Calculated properties

1. tetragonal yttrium scandium nitride YScN2 (I4_1/amd), (1 1 0)-oriented surface, film 13.3 angstroms in thickness: r2SCAN+D3(BJ)-ATM surface energy 2.54 J/m²